DFT results

Compound & Symmetry & Functional & Formation energy [eV/atom] \\
\hline
Si2CGe & R3m & revPBE & 0.38 \\